Calculated properties

Formula & Space group & System & Functional & Remark & Substitutional energy [eV] \\
\hline
D03 AlCu$_3$ & - & cadmium substitutional on aluminum (Cd$_{\mathrm{Al}}$), substitution level 1/8 & PET-OMat-S (machine-learned potential) & - & 1.15 \\
Th3P4-type La$_3$Se$_4$ & - & zirconium substitutional on lanthanum (Zr$_{\mathrm{La}}$), substitution level 1/12 & N12 & - & 2.31 \\
AlAs$_3$In$_4$Sb$_2$ & P1, No. 1 & lead substitutional on indium (Pb$_{\mathrm{In}}$) (site 2 of 4), substitution level 1/12 & MACE-MPA-0+D3(BJ) (machine-learned potential) & - & 0.77 \\
CdHg$_2$STe$_2$ & Cm, No. 8 & lithium substitutional on cadmium (Li$_{\mathrm{Cd}}$), substitution level 1/6 & WC & doubtful: it includes the strain energy of another functional's geometry & -0.53 \\
Pd3Bi2S2 & I213 & Sb substituting for Bi, 1 in 8 & BEEF-vdW & doubtful: it includes the strain energy of another functional's geometry & 0.07 \\
FeIr$_4$P$_3$Y$_2$ & C222, No. 21 & ruthenium substitutional on iridium (Ru$_{\mathrm{Ir}}$) (site 2 of 3), substitution level 1/12 & PBEsol & - & -0.30 \\
As$_3$Sr$_2$Zn$_2$ & C2/m, No. 12 & gallium substitutional on zinc (Ga$_{\mathrm{Zn}}$) (site 1 of 2), substitution level 1/12 & optB88-vdW & doubtful: it includes the strain energy of another functional's geometry & 0.45 \\
BaO$_4$Ru & P2$_1$/c, No. 14 & sulfur substitutional on oxygen (S$_{\mathrm{O}}$) (site 4 of 4), substitution level 1/16 & SevenNet-l3i5+D3(BJ) (machine-learned potential) & - & 1.41 \\
Al$_3$Ru$_2$ & I4/mmm, No. 139 & indium substitutional on ruthenium (In$_{\mathrm{Ru}}$), substitution level 1/10 & HSE06 & doubtful: it includes the strain energy of another functional's geometry & 3.06 \\
CaFe$_2$Ni$_3$ & P6/mmm, No. 191 & hafnium substitutional on calcium (Hf$_{\mathrm{Ca}}$), substitution level 1/6 & r2SCAN & - & 0.00 \\
MnS$_4$Sb$_2$ & P-1, No. 2 & chlorine substitutional on sulfur (Cl$_{\mathrm{S}}$) (site 2 of 4), substitution level 1/16 & TM & not the ground state; doubtful: it includes the strain energy of another functional's geometry & 0.41 \\
metacinnabar (mercury(II) sulfide) & - & vanadium substitutional on mercury, substitution level 1/27 & r2SCAN & doubtful & -1.55 \\
InPd$_2$Sb & P-6m2, No. 187 & gallium substitutional on indium (Ga$_{\mathrm{In}}$), substitution level 1/8 & r2SCAN & - & 0.15 \\
4H(a)-tantalum(IV) selenide & - & sodium substitutional on tantalum (Na$_{\mathrm{Ta}}$) (site 3 of 3), substitution level 1/12 & BEEF-vdW & - & 1.72 \\
Al$_5$MgPt & P4/mmm, No. 123 & zinc substitutional on aluminum (Zn$_{\mathrm{Al}}$) (11-fold site), substitution level 1/20 & PET-OMat-S (machine-learned potential) & - & 0.16 \\
chalcopyrite silver thioaluminate & I-42d, No. 122 & boron substitutional on aluminum (B$_{\mathrm{Al}}$), substitution level 1/10 & LDA & doubtful: it includes the strain energy of another functional's geometry & 2.08 \\
Co$_2$Cu$_2$In$_3$Sb$_3$ & P3m1, No. 156 & gallium substitutional on cobalt (Ga$_{\mathrm{Co}}$) (next to 1 Cu, 1 In and 6 Sb), substitution level 1/6 & r2SCAN & doubtful & 0.20 \\
niobium(II) oxide & Pm-3m, No. 221 & sulfur substitutional on oxygen (S$_{\mathrm{O}}$), substitution level 1/12 & HSE06 & - & 4.16 \\
Al$_2$C$_2$MoNb$_3$ & P3m1, No. 156 & chromium substitutional on niobium (Cr$_{\mathrm{Nb}}$) (site 1 of 3), substitution level 1/12 & rev-vdW-DF2 & doubtful: it includes the strain energy of another functional's geometry & 1.19 \\
BaS$_3$Te & Pnma, No. 62 & cesium substitutional on barium (Cs$_{\mathrm{Ba}}$), substitution level 1/8 & MACE-MPA-0 (machine-learned potential) & - & 2.41 \\
cobaltous chromate & C2/c, No. 15 & niobium substitutional on chromium (Nb$_{\mathrm{Cr}}$), substitution level 1/6 & r2SCAN+rVV10 & doubtful: it includes the strain energy of another functional's geometry & -1.77 \\
Zr2PdNiCu2In2 & P-4m2 & Ag substituting for Ni, 1 in 4 & MACE-MPA-0 (machine-learned potential) & - & 0.67 \\
enargite-type Cu$_3$S$_4$Sb & - & scandium substitutional on copper (Sc$_{\mathrm{Cu}}$) (site 2 of 2), substitution level 1/12 & r2SCAN-L & doubtful: it includes the strain energy of another functional's geometry & -3.12 \\
Re3SnS4Te4 & R3m & As substituting for S (next to 3 Re), 1 in 16 & vdW-DF2 & doubtful: it includes the strain energy of another functional's geometry & 0.98 \\